DFT results

CsAgCdTe2 [#119] by r2SCAN => formation energy -0.73 eV per atom
Ba3La6CoNi2 [P-31m] by r2SCAN => formation energy -0.05 eV per atom
Mn2Pd12BiSb [#139], FM ordering by revTPSS (remark: doubtful: it includes the strain energy of another functional's geometry) => formation energy -0.31 eV per atom
PbZn5Te6 [#156] by SevenNet-0 (machine-learned potential) => formation energy -0.46 eV per atom
IrRhGe4 [#123] by PBEsol => formation energy -0.31 eV per atom
Ga5AlN3Sb3 [#8] by PBEsol => formation energy -0.21 eV per atom
ReMo3O12 [#229] by PBEsol => formation energy -1.90 eV per atom
Ba2CaAu [#59] by PET-OMat-S (machine-learned potential) => formation energy -0.38 eV per atom
AlBiO3 [P-3m1] by rSCAN (remark: doubtful: it includes the strain energy of another functional's geometry) => formation energy -1.82 eV per atom
Na2In2S3Te [#5] by AM05 => formation energy -0.82 eV per atom
PtCuPS2 [Cmc21] by MACE-MPA-0 (machine-learned potential) => formation energy -0.45 eV per atom
TiVMoGa4 [#119] by LDA+SOC => formation energy -0.31 eV per atom
Rh6NiCu [#12] by r²SCAN+rVV10 (remark: doubtful: it includes the strain energy of another functional's geometry) => formation energy 0.03 eV per atom
TaPtSi [F-43m] by HSE06 (remark: doubtful: it includes the strain energy of another functional's geometry) => formation energy -0.40 eV per atom
Hf2Mg2C [#166] by rMS-RPBEl => formation energy -0.37 eV per atom
HfTiCu [#129] by r2SCAN => formation energy -0.13 eV per atom
NaCuS [#194] by r²SCAN+D4 (remark: doubtful: it includes the strain energy of another functional's geometry) => formation energy -0.82 eV per atom
RbInHf2O6 [#123] by MACE-MPA-0 (machine-learned potential) => formation energy -2.72 eV per atom
Mg2Pt9Au [#123] by MS-B86bl => formation energy -0.39 eV per atom
ordered Na0.8K0.2I [#166] by HSE06 => formation energy -1.50 eV per atom
MgCd2SnO4 [#44] by rev-vdW-DF2 => formation energy -1.38 eV per atom
CsCl-type cobalt aluminide by PET-OMat-S (machine-learned potential) => formation energy -0.61 eV per atom; vs measured: formation enthalpy = -26.4 kcal/mol (CsCl type)
MnCo4Ni4 [#139] by HSE06 (remark: doubtful) => formation energy -0.19 eV per atom
Ba2PdSe [#166] by HSE06 => formation energy -1.40 eV per atom
A15 V3Pd [Pm-3n] by r2SCAN => formation energy -0.15 eV per atom
Ba6NiAg [#163] by r2SCAN => formation energy -0.03 eV per atom
Co6Pd2FeNi [#38] by GAM (remark: doubtful: it includes the strain energy of another functional's geometry) => formation energy 0.08 eV per atom
TaSi3C4 [#38] by TM (remark: doubtful: it includes the strain energy of another functional's geometry) => formation energy 0.00 eV per atom
MoNi2Zn [P4/mmm] by PBEsol => formation energy -0.17 eV per atom
Co2PtCu [#47] by HSE06 (remark: doubtful: it includes the strain energy of another functional's geometry) => formation energy -0.16 eV per atom
Pt3CuSn6 [#166] by PBEsol => formation energy -0.42 eV per atom
Cr7Ga [I4/mmm] by AM05 (remark: doubtful: it includes the strain energy of another functional's geometry) => formation energy 0.02 eV per atom